Calculated properties

* dissociation of adsorbed CH2CHCH2 into adsorbed CH2CHCH and H on Co/Si-terminated CoSi(100) at a preadsorbed Si coverage of 13.7 nm⁻², 1.17 nm² cell: RPBE//rev-vdW-DF2 (remark: the surface itself rearranges; the layer rearranges into a higher form than its reference, and a lower one may exist) energy barrier for the surface reaction from the adsorbed initial state 2.06 eV, reverse Ea relative to isolated adsorbed products 2.08 eV, ETS(covered) − ETS(clean), both relative to the gas phase 0.46 eV
* O vacancy near the Si4O5N2-on-Si(001) interface after Cl addition to the defect, 0.3 Å into the amorphous Si4O5N2 from interface 1: hybrid DFT (HSE06) (remark: one site in one model; its depth differs with its charge; this method missed its lab check) Fermi energy relative to the Si VBM at which charge states +1 and 0 are equally stable 0.51 eV
* bixbyite In2O3, complex formed by gallium replacing indium and the indium vacancy, on the In site with 6 O neighbours at a mean 2.19 Å and the In site with 6 O neighbours at a mean 2.19 Å, net spin 3 μB at charge +2 and 2 μB at charge +1: DD-r2SCAN (remark: the same atoms are lower as another defect) (2+/+) thermodynamic transition level above the valence band edge 1.10 eV, (2+/+) thermodynamic transition level below the conduction band edge 2.42 eV
* non-crystalline MgSiO3, reaction Mg-O + H2 → Mg-H + H-O of one molecule with one Mg-O bond, at one 2.21 Å bond picked as typical, with the attacked Mg bonded to 5 O, and the leaving O to 2 Si and 1 Mg at angles of 90° and 120° to the bond: r2SCAN+rVV10 (remark: barely checked against measurements; a learned potential made the glass; other bonds change too; probably about 0.2 eV too low, to judge by coupled cluster on molecules; the search is unsure in glasses with a metal; the highest of 2 saddles) E(TS) − E(free molecule) − E(empty glass) 2.58 eV, energy barrier relative to the most stable pre-reaction complex at the bond 2.65 eV
* anatase TiO2 (space group I41/amd), N on O's site, net spin 2 μB at charge +3 and 1 μB at charge +2, in a metastable form at charge +3: HISS (remark: one charge is never the lowest (negative U); a lower electronic state was found; one vibration describes it poorly; such barriers missed their lab check, and real ones can be far lower) classical barrier for electron capture at charge state +3 (configuration-coordinate diagram) 0.22 eV, ΔEb for e⁻ capture (Marcus), initial charge state +3 0.08 eV
* 6-atom Mg cluster supported on H-covered Ru(0001) (one full layer of H, all in fcc hollows), unreacted with the surface: RPBE (remark: the same calculation in r2SCAN+rVV10 missed its lab check) total energy difference, heaped or upright configuration minus flat-lying configuration 0.22 eV
* ZnO, complex formed by silver replacing zinc and the oxygen vacancy, charge 0, spin 1/2, about Cs symmetry, nucleus: O with 4 Zn at 1.95 to 1.99 Å, 3.49 Å from the atom with the most spin, mean of 2 alike: DD-PBE0 on HSE06 geometries (remark: this charge is never the stable one) Fermi contact hyperfine coupling a_iso of ¹⁷O -16.2 MHz, axial component of the ¹⁷O hyperfine tensor, (A∥ − A_iso)/2 -5.18 MHz, ¹⁷O quadrupole coupling constant -0.71 MHz, integrated spin magnetization in the atom's Voronoi volume 0.032 electrons
* Σ5 (210)[001] symmetric tilt GB in CsCl-type NiAl with Co on Ni sites, 5.45 solute atoms per nm²: DFT (r2SCAN) (remark: the solute's site lies off the boundary plane) nearest-neighbor Co-Al distance (shortest) 2.45 Å, nearest-neighbor Co-Ni distance (shortest) 2.73 Å, d_min(Co-Co) 2.86 Å, Q_Bader of solute Co -1.90 e, solute-induced expansion normal to the boundary (relative to the clean boundary) 0.02 Å
* homogeneous gas-phase protolytic reaction between W(CH3O)Br4 and CH3OH producing W(CH3O)2Br3 and HBr: transition-state theory with Eckart tunneling on PW6B95-D3(BJ)//ωB97X-D3(BJ) (remark: the same calculation in ωB97M-V missed its lab check on rates; overstated, as the saddle lies below the reactants; strong spin-orbit coupling is left out) log10 k_HPL at 100 °C (k in cm³/molecule/s) -13.6, log10 k_HPL at 200 °C (k in cm³/molecule/s) -13.9, log10 k_HPL at 300 °C (k in cm³/molecule/s) -14.1, log10 k_HPL at 400 °C (k in cm³/molecule/s) -14.2
* 4H-SiC, sodium replacing silicon, 4H polytype, quasi-cubic (k) Si site, charge -3: HSE06 (partly with r2SCAN force constants) + T-matrix (remark: not checked against measurements; the defect's scattering is probably a little low; a charged defect's resonance can depend on the cell's size; from a small supercell, whose images affect the defect strongly) lowest-lying phonon scattering resonance frequency, phase-shift derived, sharp or broad 6.1 THz
* baddeleyite-type HfO2, complex formed by nitrogen replacing oxygen and niobium replacing hafnium, charge +1, spin 1/2, on the O site with 3 Hf at a mean 2.08 Å, about C1 symmetry, nucleus: O with 3 Hf at 2.04 to 2.13 Å, 2.79 Å from the atom with the most spin: r2SCAN on HSE06 geometries (remark: this charge is never the stable one; the sign means little, as η is near 1) ¹⁷O quadrupole coupling constant 0.62 MHz
* clean monoclinic ZrO2(001), ordered monolayer of the carboxylic acid C7H6O2 (R-COOH → RCOO* + H*, R = phenyl, H* on a surface anion): rev-vdW-DF2 (remark: this kind of calculation missed its lab check; at one density or more, includes a rearrangement of the surface) optimal packing density in terms of energy per molecule, comparing 2.48 and 3.73 2.48 molecules/nm²
* amorphous Ga2O3, O atom (neighbours Ga at 1.83 Å (which has 4 O), Ga at 1.91 Å (5 O), Ga at 2.05 Å (5 O); 2.73 Å from the defect) at an O vacancy holding one H (charge 0; as H on metal; the missing O was bonded to 4 Ga; nearest metals Ga at 1.7 Å, Ga at 2.2 Å, Ga at 2.2 Å, Ga at 2.3 Å and Ga at 3.4 Å): LAK on r2SCAN geometries (remark: a learned potential made the glass; this form is never the stable one in HSE06) s-projected atomic spin population (PAW sphere) 0.011 electrons, p contribution to the atom's net spin in its projector augmented-wave (PAW) sphere 0.049 electrons
* bare TiN(100) surface, Al atom (in CH3AlCl; bonded to C and Cl, and to N and Ti of the surface) of the adsorbed product of the step AlMe2Cl → AlMeCl* + Me*, coverage 0.86 per nm²: RPBE ΔSCF on r2SCAN+rVV10 geometries (remark: its lab check passed, but had no case like this; the program warned about the relaxation's electronic state; its calibration, in a metal, may not carry over; the product may have lower forms) Al 2p3/2 binding energy (referenced to the Fermi level, calibrated to one measured line) 72.95 eV
* initially bare diamond(100), with symmetric dimers (2×1), after adsorbing 7.9 HF per nm², 1.01 nm² cell: HSE06//r2SCAN+rVV10 (remark: r2SCAN+rVV10 missed its lab check on level shifts; r2SCAN+rVV10's magnetism here may be an artefact) change in vacuum level on surface modification, aligned to the potential in the slab interior -0.22 eV
* N2O* dissociation to N2* + O* on Cl/Mo(110) with 8.9 Cl atoms/nm², 1.12 nm² cell: harmonic transition-state theory on optB88-vdW//rev-vdW-DF2 (remark: the same calculation in rev-vdW-DF2 missed its lab check on clean surfaces' barriers; the layer rearranges into a higher form than its reference, and a lower one may exist; the barrier may be far too high, as the path may not begin at the reactant's lowest pose) log10 of the reverse rate constant in s⁻¹ at 300 °C, per site at unit coverages -20.2